{"compound": "CdMn3Te4 (cadmium manganese telluride)", "space_group": "P-3m1", "system": "(10-10) slab, 11.0 Å film", "method": "RPBE", "remark": "not the ground state; doubtful: it includes the strain energy of another functional's geometry", "surface energy γ [J m-2]": 0.31}